Calculated properties

hydroxylated monoclinic HfO2(-111), with 2.3 terminal OH and 2.3 bridging OH per nm², reaction O-H* + MoCl5 → O-MoCl4* + HCl (first ligand exchange), 1.31 nm² cell by r2SCAN+rVV10 (remark: this method missed its lab check on barriers; a higher saddle may lie on the way; a lower path may exist) -> transition-state energy relative to the separated reactants -1.73 eV, backward barrier from the adsorbed products 1.19 eV
the reaction CH3NC* → CH2NC* + H* on Ni-terminated δ-Ni2Si(100) (axes b < a < c) precovered with 15.3 Si per nm², 1.05 nm² cell by optB88-vdW//rev-vdW-DF2 (remark: the same calculation in rev-vdW-DF2 missed its lab check on clean surfaces' barriers; the barrier may be too high, as the path starts above the reactants' lowest state; the surface itself rearranges) -> forward barrier E_a,fwd, referenced to the adsorbed reactant 1.10 eV, transition-state energy relative to the separately adsorbed products 1.08 eV, transition-state destabilisation relative to the clean surface, both energies referenced to the gas (positive = less stable) 0.29 eV